* γ′-Co3Ta: DFT-PBEsol (remark: without LO-TO splitting) maximum zone-center phonon frequency (no LO-TO splitting) 267 cm⁻¹